Calculated properties

crystal; space group; case; functional; result
TiRhPt6BeSi; Imm2; -; r²SCAN; atomic volume 14.6 Å³/atom
LiAgSe; R-3m; -; r²SCAN+D4; formation energy per atom -0.73 eV atom⁻¹
Ag2Hg(010); Immm; -; r²SCAN; work function φ 4.33 eV
Ra8Sn3Bi; Pm-3m; -; r²SCAN; formation energy per atom -0.66 eV atom⁻¹
zinc-blende BeS; F-43m; -; r²SCAN; atomic volume 14.5 Å³/atom
Al2Ti6N9H2; P-3m1; spin-orbit: if heavy; anisotropic Eliashberg theory in r²SCAN; anisotropic Migdal–Eliashberg critical temperature T_c (r²SCAN, SOC-corrected where applicable) 6.9 K
HoCoSi; Pnma; -; GGA-PBEsol; formation energy per atom -0.81 eV atom⁻¹
Ti5Ge2N8; R-3m; (0001) surface; r²SCAN; E_surf 0.06 J m⁻²
Hf2AlSi2; Immm; (110) surface; r²SCAN; work function φ 4.31 eV
Sr2ZrNbO6; P21/c; -; r²SCAN; formation energy per atom -3.31 eV atom⁻¹
Cd4BeSe5; I-4; -; r²SCAN+rVV10; net magnetic moment μ 0.00 μB/atom
K5InSe4(010); Pmn21; -; r²SCAN+rVV10; ionization energy 3.97 eV